## SrMgLaIn, (110) film, about 14 Å thick, with Hg for the outermost In
DFT (PBEsol) results
calculated band gap: 0.00 eV

## Nb2Te3 (No. 11), (010) surface, 3.6 Å thick
HSE06 hybrid DFT results
calculated band gap: 0.43 eV

## Ba2Ag2S2Se (C2/m), (001) surface, 11.9 Å film
HSE06 hybrid DFT results
calculated band gap: 2.20 eV

## AgS2 (No. 205), (001) surface, 15.3 Å thick
HSE06 hybrid DFT results
calculated band gap: 0.00 eV

## Y2GaSi2, (100) film, about 8 Å thick (on the ordered crystal's own axes), with La for the outermost Y
HSE06 hybrid DFT results
calculated band gap: 0.00 eV

## WS3 (tungsten trisulfide) (No. 129)
revTPSS results
calculated band gap: 0.00 eV

## Sn3S4Se2 (No. 12), isolated sheet, 2 ML
DFT-LDA results
calculated band gap: 0.79 eV

## CaHe2ZrF6 (Fm-3m)
r²SCAN+D3(BJ)-ATM results
calculated band gap: 7.71 eV

## NbW4Mo2 (No. 42), (010) surface, 8.9 Å thick
HISS results
calculated band gap: 0.00 eV

## Na4Y2ScInSe8 (No. 12)
TASK results
calculated band gap: 1.68 eV

## Ge2SnSiC6 (No. 8)
r2SCAN meta-GGA results
calculated band gap: 0.00 eV

## Ba3Pd2Ga2 (No. 71), (100) surface, 4.3 Å thick
HSE06 hybrid DFT results
calculated band gap: 0.00 eV

## TaW3Mo4 (No. 71), (010) surface, 4.5 Å thick
DFT (PBEsol) results
calculated band gap: 0.00 eV

## TaWN2 (Cmc21), (110) surface, 8.1 Å film
BEEF-vdW results
calculated band gap: 0.00 eV

## CaCdPH (No. 186), (11-20) surface, 6.3 Å thick
HSE06 hybrid DFT results
calculated band gap: 2.03 eV

## MgBi2O4 (No. 12), (010) surface, 6.7 Å thick
HSEsol results
calculated band gap: 3.34 eV